DFT results

According to rev-vdW-DF2, cleavage of H from the cyclic adsorbate cyclo[C(CH(CH3)2)CH2CH2CH(CH3)CH2CH2]*, leaving cyclo[C(CH(CH3)2)CH2CH2CH(CH3)CH2CH]* and H*, on Ru(10-11) (remark: not checked against measurements) has a reaction energy with each species adsorbed separately of -0.71 eV.
At the r2SCAN+rVV10 level, the band of the rock of CH3 bonded to Si (the highest in wavenumber of 3 such; 3 modes per cell) at the reacting site after the step Si-H* + SiMe3(NMe2) → Si-SiMe3* + HNMe2 on Si(110) slab with a single H atom adsorbed on every top-layer atom (1.3 nm² cell) (remark: the product may have lower forms) shows a lower end of the band's harmonic frequency range of 847 cm⁻¹ and an ω_harm (highest mode of the band) of 852 cm⁻¹.
At the r2SCAN-D4//ωB97X-D3(BJ) level, the gas-phase dissociative electron attachment e⁻ + SiH(NsBu2) → SiH + NsBu2⁻ (remark: not checked against measurements) shows a thermochemical reaction threshold ΔE(0 K) of 3.00 eV.
According to RPBE on r2SCAN+rVV10 geometries, the Ag(111)/w-GaN(0001)/Ag(111) capacitor in short circuit (8 cation planes thick, fcc Ag strained to fit the film, abrupt single-domain model) (remark: the same calculation in r2SCAN+rVV10 missed its lab check; includes any change in the interface's bonding) has an n-type SBH difference between polarization states (away from minus toward the electrode) of 0.82 eV.
According to LAK + Boltzmann transport with a constant mean free path, C49 ZrSi2 (r2SCAN structure, axes c < a < b) (remark: not checked against measurements) has an orbital contribution to the transverse MR ratio (3-axis avg., B·λ = 100 T·nm) of 1.5 %, an orbital contribution to the transverse MR ratio (3-axis avg., B·λ = 1000 T·nm) of 49 %, an orbital LMR at B × MFP = 100 T nm (mean of three axes) of 0.96 % and an orbital LMR at B × MFP = 1000 T nm (mean of three axes) of 29 %.
According to rev-vdW-DF2//r2SCAN+rVV10, (2,4-dimethylpentadienyl)(ethylcyclopentadienyl)ruthenium adsorbed on hydroxylated monoclinic ZrO2(-111), with 4.5 bridging OH per nm² (coverage 0.75 per nm², intact) (remark: not checked against measurements) has an energy of adsorption, negative when adsorption is favorable of -0.85 eV.
At the r2SCAN+rVV10 level, Ti-substituted Pca2₁ Hf0.5Zr0.5O2, 9.38% of cation sites (stress-free, one quasi-random Zr15Hf14Ti3O64 cell, uniform polarization reversal through the tetragonal structure) (remark: not checked against measurements) shows a transition-state energy for polarization switching, relative to the initial polar state of 54.1 meV per formula unit, an energy of the switched state referenced to the as-built state, dopants staying on the same sites of 4.9 meV per formula unit and a half the switched polarization along c of 51.7 μC/cm².
According to rev-vdW-DF2//r2SCAN+rVV10, the reaction H2 → H* + H* (dissociative adsorption) on clean amorphous InGaZnO4 surface (1.16 nm² cell) (remark: not checked against measurements; a product with both H on O may be much lower; one patch of a glass that a learned potential made) has a reaction energy relative to the separated reactants of -0.49 eV.
According to transition-state theory on rev-vdW-DF2//r2SCAN+rVV10, bis(2,4-dimethylpentadienyl)ruthenium adsorbed on a-Ta2O5 slab with 4.7 surface OH per nm² (1.27 nm² cell, gas at 10 Pa) (remark: not checked against measurements; one patch of a glass that a learned potential made; the slab has a lower form) has a log10 θ_mol,eq (fractional, non-reactive) at 250 °C of -4.6.
At the LAK + Landauer transport level, interstitial O at the asymmetric 52.2° grain boundary (3 -4 0)/(2 -11 10) (Σ75) in CsCl-type NiAl (site ranked 128 of 141 from the most stable by a learned potential, 0.81 solute atoms per nm²) (remark: the same calculation in r2SCAN missed its lab check on pure metals' clean boundaries; may depend on the cell's size; may not be converged) shows a solute contribution to the specific grain boundary resistance of 0.13 fΩ m², a specific resistance of 0.908 fΩ m², an average probability that an electron coming from the (3 -4 0) grain is reflected of 48.0 %, an average probability that an electron coming from the (2 -11 10) grain is reflected of 48.6 % and a G/A (Landauer) of 0.5322 ×10¹⁵ S/m².
According to rev-vdW-DF2 on r2SCAN+rVV10 geometries, one N2 molecule in Si3N4 in the amorphous state (at one cell's lowest site, centred 2.16 Å from the nearest atom of the undisturbed glass, closest contact N to N 2.33 Å) (remark: not checked against measurements; a learned potential made the glass; for the intact gas, which may also react with the glass) has a solution energy E_sol (gas-phase reference, negative = bound) of 2.41 eV.
According to RPBE//rev-vdW-DF2, adsorbed MoOCl2 on Si-terminated Mo5Si3(110) (remark: the same calculation in rev-vdW-DF2 missed its lab check on binding energies) has an adsorption Gibbs free energy ΔG_ads(T, p) at T = 200 °C and p = 10 Pa, harmonic approximation of -0.69 eV, an adsorption Gibbs free energy ΔG_ads(T, p) at T = 300 °C and p = 10 Pa, harmonic approximation of -0.37 eV and an adsorption Gibbs free energy ΔG_ads(T, p) at T = 400 °C and p = 10 Pa, harmonic approximation of -0.06 eV.
According to PBE0-D3(BJ) on r2SCAN+rVV10 geometries, the reaction Si-O + H2O → Si-OH + H-O of one molecule with one Si-O bond in SiO2 (amorphous, densified) (at one 1.63 Å bond picked as typical, with the attacked Si bonded to 4 O, and the leaving O to 2 Si at an angle of 131° to the bond) (remark: barely checked against measurements; the glass is a bond-switching model; probably about 0.2 eV too low, to judge by coupled cluster on molecules; the attacked bond doesn't fully break) has an energy of the activated complex relative to the free gas and the bare glass of 1.73 eV.
At the r2SCAN+rVV10 level, Sr-doped monoclinic Hf0.5Zr0.5O2 (P21/c) with Sr on 3.12% of cation sites and charge-compensating vacancies on 1.56% of O sites (clamped to the polar phase's (111) plane at +2% biaxial strain, in its own lowest orientation, one quasi-random Zr16Hf15SrO63 cell) shows an average volume per cation of 33.81 Å3 and an average in-plane stress (positive = tensile, negative = compressive) of -2.0 GPa.
At the transition-state theory on ωB97M-V//r2SCAN+rVV10 level, the reaction [C4H7O2]* + Mo(CO)6 → [C4H7O2]Mo(CO)5* + CO at a full inhibitor layer of butanoic acid (bound by nPrCOOH + OH* → C4H7O2* + H2O; 4.5 per nm²), less one molecule per cell, on a-Al2O3 slab with 7.2 surface OH per nm² (1.11 nm² cell, gas at 10 Pa) (remark: not checked against measurements; an unconfirmed saddle; one patch of a glass that a learned potential made; the reference layer relaxed to a lower form; the slab has a lower form; with estimated vibrations) shows an Arrhenius activation energy referenced to the adsorbed state at 250 °C of 1.58 eV, a log10 of the rate constant from the adsorbed state in s⁻¹ at 250 °C of -3.7, a log10 of the backward rate constant (s⁻¹) at 250 °C of 8.4 and a log10 of the fraction of impinging molecules that react at 250 °C of -11.9.
According to LAK on r2SCAN geometries, a Ga atom (bonded to 5 O; 3.75 Å from the defect) at interstitial H (charge -1; as a hydroxyl; nearest metals Ga at 2.5 Å, Zn at 2.5 Å, Ga at 2.6 Å, In at 3.0 Å and Zn at 3.4 Å) in amorphous In-Ga-Zn-O (In:Ga:Zn = 1:3:2) (remark: such values missed their lab check; a learned potential made the glass; metals trap two of the electrons, and in HSE06 such forms are almost never as stable as charge +1) has a quadrupole interaction constant C_Q of the ⁷¹Ga nucleus of 16.0 MHz.
According to harmonic transition-state theory on rev-vdW-DF2, the bond scission of adsorbed COOH that gives COH* and O* on molybdenum (111) (remark: this method missed its lab check on barriers) has a decadic logarithm of the forward rate coefficient in s⁻¹ at 200 °C of 3.9, a decadic logarithm of the forward rate coefficient in s⁻¹ at 300 °C of 5.5, a decadic logarithm of the forward rate coefficient in s⁻¹ at 400 °C of 6.6 and a log₁₀(k_−1/s⁻¹), reverse step, per site with θ = 1 for each reacting adsorbate, T = 300 °C of -1.0.
At the LC-ωPBE-D3(BJ)/SMD//B3LYP-D4 level, the aqueous oxidation of the Si-B bond of SiH2(OH)-BH3⁻ (a cluster model of boron-doped silicon) by HO2⁻ (3 further explicit waters, etchant at 1 mol/L, an alternative to the lowest path found, multistep oxidation) (remark: this method missed its lab check; continuum solvation is poor at so high a charge) shows an overall free-energy barrier ΔG‡ (25 °C, largest climb from the reactants or any earlier minimum) of 116.9 kJ mol⁻¹.
At the r2SCAN molecular dynamics level, the recoil ejection of O from the surface of O/W(110) at a coverage of 1.2 atoms/nm² (kick along the outward normal to the O atom, which has 3 O-W bonds to the surface and is outermost, 0.85 nm² cell at 0 K, one trajectory after a recoil of 7.635 eV) shows a magnetisation integrated within the O's atomic spheres at t = 5.82 fs of 0.00 Bohr magnetons, a magnetisation integrated within the O's atomic spheres at t = 12.95 fs of 0.00 Bohr magnetons, a magnetisation integrated within the O's atomic spheres at t = 23.22 fs of 1.05 Bohr magnetons, a magnetisation integrated within the O's atomic spheres at t = 34.91 fs of 1.25 Bohr magnetons and a magnetisation integrated within the O's atomic spheres at t = 52.47 fs of 1.37 Bohr magnetons.
According to rev-vdW-DF2, the reaction SiHN(C(CH3)(NCH(CH3)2))(CH(CH3)2)* → iPr-amd* + SiH* on Ni/Si-terminated NiSi(010) (axes b < a < c) (iPr-amd: N,N'-diisopropylacetamidinate) (remark: not checked against measurements) has a reaction energy with each species adsorbed separately of -0.68 eV.
According to r2SCAN+rVV10, wurtzite AlN with Sc on 45.8% of the cation sites (stress-free, one quasi-random Al26Sc22N48 cell, single domain) (remark: functionals disagree widely) has a clamped-ion piezoelectric coefficient e33 of -0.45 C m⁻² and an e33 − e33^(0), with e33^(0) the clamped-ion term of 3.80 C m⁻².
According to HSE06 + transition-state theory with a kT/h prefactor, a Si dangling bond (backed by two Ge and one Si) near the interface of HfO2/SiO2 on Si0.75Ge0.25(001) strained to Si (0.6 Å into the Si0.75Ge0.25 from interface 4, the lower (001) face of Si0.75Ge0.25 against SiO2, total charge 0, reaction: Si-H → bare Si + H on a nearby anion) (remark: one path at one site in one model; this method missed its lab check) has an order of magnitude, log10(k/s⁻¹), of the forward rate with zero-point vibrational energy correction at 125 °C of -16.4 and an order of magnitude, log10(k/s⁻¹), of the forward rate with zero-point vibrational energy correction at 400 °C of -4.2.
According to scalar-relativistic r2SCAN, an isolated system of one neutral magnesium atom and one neutral mercury atom (lowest electronic state found, the interaction energy over the bare nuclei's repulsion) (remark: not checked against measurements) has a φ(r = 2 Å) of 0.000406, a φ(r = 2.2 Å) of 0.000208, a φ(r = 2.4 Å) of 9.56e-05, a φ(r = 2.6 Å) of 3.36e-05, a φ(r = 2.8 Å) of 8.56e-07 and a φ(r = 3 Å) of -1.51e-05.
At the PBE0-D3(BJ) level, the gas-phase reaction TaHCl4 → TaCl3 + HCl shows a modulus of the imaginary harmonic frequency of the transition structure of 139 cm⁻¹, a RTS(Ta-H) for bond breaking of 2.147 Å, a RTS(Ta-Cl) for bond breaking of 3.224 Å and a forming Cl-H bond length in the transition state of 1.391 Å.
At the LC-ωPBE-D3(BJ)/SMD//B3LYP-D4 level, the rupture of the Ge–N linkage of Ge(OH)3-NH2, a molecular model of the oxidised germanium nitride surface, by the F⁻ anion in aqueous medium (3 further explicit waters, etchant at 1 mol/L, associative path) (remark: this method missed its lab check) shows a Gibbs free energy of the reactant complex relative to the separated reactants at 25 °C of 24.9 kJ mol⁻¹, a G(TS1) − G(separated reactants) for Ge–F formation at 25 °C of 37.0 kJ mol⁻¹, a relative Gibbs energy of intermediate 1 (adduct, 25 °C, separated reactants = 0) of 22.8 kJ mol⁻¹, a Gibbs free energy change from the isolated reactants to the second transition state (hydrogen transfer) at 25 °C of 42.9 kJ mol⁻¹, a ΔG(IM2) relative to isolated reactants (adduct, T = 25 °C) of 35.6 kJ mol⁻¹ and a free energy of the H-transfer transition state TS3 relative to the isolated reactants at 25 °C of 36.2 kJ mol⁻¹.
According to r2SCAN-D4//ωB97X-D3(BJ), gaseous GeH2Me (name: dihydrido(methyl)germanium) (remark: not checked against measurements) has an IE_v of 8.28 eV, an adiabatic ionization energy (AIE) of 7.43 eV, a vertical electron affinity (VEA) of 0.67 eV, an adiabatic electron affinity EA_ad of 1.34 eV and a vertical detachment energy (VDE) of the anion of 1.84 eV.
According to CCSD(T)//ωB97X-D3(BJ), the process e⁻ + ZrCl(OH)2 → ZrCl(OH) + OH⁻ (dissociative attachment, gas phase) (remark: not checked against measurements; a ground state's spin is unsure) has a thermochemical reaction threshold ΔE(0 K) of 3.99 eV.
At the r2SCAN+rVV10 level, a surface N atom (bonded to H and 5 Ti; level with the adsorbate-free surface's top heavy atom) beside reacted CF3COOH (split into C2F3O2 (on Ti) and H (on N)) on clean (100)-oriented TiN surface (coverage 0.86 per nm²) (remark: other products may be lower) shows an interatomic distance between bonded N and H atoms of 1.02 Å, a distance from N to its nearest bonded Ti neighbour of 2.20 Å and a longest N–Ti bond of 2.26 Å.
According to LDA, aluminum-doped wurtzite Ga0.75Sc0.25N (33.3% of cation sites) (stress-free, one quasi-random Ga20Al16Sc12N48 cell, single domain) (remark: not checked against measurements) has an elastic stiffness coefficient c11 (Voigt notation) of 313 GPa, an elastic stiffness coefficient c12 (Voigt notation) of 151 GPa, an elastic stiffness coefficient c13 (Voigt notation) of 129 GPa, an elastic stiffness coefficient c33 (Voigt notation) of 256 GPa and an elastic stiffness coefficient c44 (Voigt notation) of 87 GPa.
According to r2SCAN+rVV10, Al-doped polar orthorhombic HfO2 (Pca2₁) with Al on 6.25% of cation sites and charge-compensating vacancies on 1.56% of O sites ((111) film at +1% biaxial strain, one quasi-random Hf30Al2O63 cell, uniform polarization reversal through the tetragonal structure) (remark: the tetragonal structure is distorted) has an average volume per cation in the transition-state structure of 33.41 Å3 and a calculated band gap (at the transition state) of 4.4 eV.
At the r2SCAN level, off-center F on the Ni site in Ni-Al compound Ni2Al3 (P-3m1) shows a relaxation volume V_rel calculated with a supercell of 180 lattice sites of 5.2 Å3, a d_min(defect–Al) of 1.77 Å, a F defect-atom offset from the site center, Δr of 1.09 Å and a Bader net charge of the fluorine atom forming the defect of -1.04 e.
At the r2SCAN+rVV10 level, the reaction AsH3 → AsH2* + H* (opening one of the surface's Si-Ge bonds) on dimerized (100) face of Si0.5Ge0.5 (2×1 reconstruction, every dimer atom singly H-terminated) (1.22 nm² cell) (remark: not checked against measurements; one random arrangement of the alloy) shows a reaction energy from the separated reactants to the adsorbed products of -0.44 eV.